DFT results

orthorhombic ordered KTa0.5Nb0.5O3 (Imm2)
functional: PBEsol
average electron effective mass: 0.42 m₀